DFT results

| Formula | Space group | Case | Theory | Remark | log10 permeability in atoms/(m·s) at 100 °C | log10 permeability in atoms/(m·s) at 400 °C | log10 permeability in atoms/(m·s) at 800 °C |
|---|---|---|---|---|---|---|---|
| Mo₂C | Pbcn | F interstitial migration, fastest direction: [001], at 1 bar HF and 1 bar H₂, dilute limit, compound formation neglected | r2SCAN+rVV10 + harmonic transition-state theory on rescaled r2SCAN geometries and vibrations | not checked against measurements | -29.6 | -8.7 | 1.1 |